First-principles data

ordered ferroelectric HfZrO4, neutral O monovacancy (on the site with bonds of Zr 2.03, Hf 2.13, Zr 2.16 Å), neutral by CCSD(T) embedded in RPA+ (remark: this method missed its lab check) => E_f (μ = 1/2 E(O2), free molecule) 7.00 eV
rock-salt LiF, neutral F monovacancy, neutral, unpaired electrons: 1 by DFT (r2SCAN) (remark: not checked against measurements) => E_f (μ = 1/2 E(F2), free molecule) 7.50 eV